At the GGA-PBEsol level, Cs<sub>4</sub>F<sub>2</sub>ICl (#128) shows a total energy with respect to the P4/m-ordered phase of 13.59 meV/atom.